Li21Al2Ga12 in P-1 (close pair) was studied in DFT (PBE), where its DOS near E_F (about ±0.4 eV) equals 0.183 states/eV per atom.
Y2ScAlO6 in R-3 was studied in MACE-MPA-0 (machine-learned potential), where its Voigt–Reuss–Hill shear modulus equals 75.01 GPa, its isotropic Young's modulus in the Voigt–Reuss–Hill (VRH) scheme equals 191.6 GPa, its C11 equals 312.9 GPa, its C12 equals 131.9 GPa, its C13 equals 49.55 GPa and its C33 equals 235.5 GPa.
Within DFT (PBE), the (10-10) face of TiMoN2 in P-3m1 (9.8 Å thick layer) is found to have a vacuum work function of 4.24 eV.
Co3NiFe8 in Pm-3m was studied in RPBE, where its DOS near E_F (about ±0.4 eV) equals 0.852 states/eV per atom, its DOS spin polarization near E_F equals -57.95 % and its maximum spin magnetic moment on a single atom equals 2.710 μB.
Within DFT (r2SCAN), Al4AsP3 in P-43m is found to have an energy of mixing ΔE_mix (reference states: AlP and AlAs, both in space group F-43m) of 5.419 meV atom⁻¹.
The (010) face of NiCu5 in C2/m (5.4 Å thick layer) was studied in DFT (r2SCAN), where its calculated electronic band gap equals 0.00 eV.
A 2D sheet of Hf2ZrS6 in C2/m (2 layers thick) was studied in HSE06@PBE, where its calculated electronic band gap equals 2.00 eV.
ordered Hf0.75Zr0.25O2 in Pmm2 was studied in DFT (r2SCAN), where its calculated widest gap in the density of states around E_F equals 5.019 eV and its calculated highest occupied to lowest unoccupied eigenvalue gap equals 5.019 eV.